DFT results

1. tetragonal Al4Co3In2Ru3 (space group No. 123): r2SCAN bulk modulus 175 GPa
2. tetragonal Au2BaO2 (space group No. 141): PBEsol bulk modulus 72 GPa